We ran SOGGA11 on IrPTe (space group P213) (in the IrAsTe lattice) and found that its calculated band gap Eg is 0.78 eV. We ran DFT-PBEsol on SnGe3C4 (space group Amm2) and found that its frequency of the highest optical mode at Γ in the computed cell is 788.6 cm^-1 and its GeC–SnC mixing energy (P42/mnm endmembers as reference) is 47.96 meV atom⁻¹. When Rh5Pt (space group P4/mmm) (in the Pd5Pt lattice) is calculated with DFT-HSE06 (remark: doubtful: it relaxed to a cell whose proportions differ from the given one's by over 8%), the frequency of the lowest Γ-point optical mode (negative values denote imaginary frequencies) is 79.69 cm^-1. We ran PET-OMAD-S (machine-learned potential) on In2Ga2PSb3 (space group P3m1) (uniaxial strain ε = +1.6% along [0001]) and found that its frequency of the lowest Γ-point optical mode (negative values denote imaginary frequencies) is 27.62 cm^-1. When BaCaZn2In2 (space group P-3m1) is calculated with PET-OMat-S (machine-learned potential), the enthalpy of formation is -0.38 eV/atom. When Ca6ZrSe2S6 (space group Fm-3m) is calculated with PET-OMat-S (machine-learned potential), the longitudinal sound velocity vl (polycrystalline) is 5.504 km s⁻¹, the polycrystalline shear wave velocity is 3.270 km s⁻¹ and the θD from elastic constants is 366.8 K. When CsRbHgF6 (space group P3m1) is calculated with DFT-PBEsol, the enthalpy of formation is -1.81 eV/atom. When Li2GaF5 (space group P4/mmm) is calculated with HISS (remark: doubtful: the cell is unstable against strain in DFT), the elastic constant C11 is 64.31 GPa, the elastic constant C12 is 4.85 GPa, the elastic constant C13 is 4.34 GPa, the elastic constant C33 is 166.9 GPa and the elastic constant C44 is -85.02 GPa.